With PBEsol, we obtain for PtThTe (P4/nmm) a resistivity at 300 K of a square wire 8 nm wide of 43.7 μΩ cm.
Calculations on PtCuZn (Cmmm) with PBEsol yield a resistivity at 300 K of a square wire 8 nm wide of 11.9 μΩ cm.